DFT results

VAsO5 (vanadyl arsenate) (P1, #1) by DD-r2SCANH with spin-orbit coupling => theoretical energy gap 4.32 eV
SrLa2CuO5 (P4/mbm, #127) by r2SCAN (remark: the magnetic order is undecided) => highest magnetic moment on any atom 0.61 μB, μ_0M_s 0.00 T, energy change from FM to the most stable non-FM ordering 0.0 meV per magnetic atom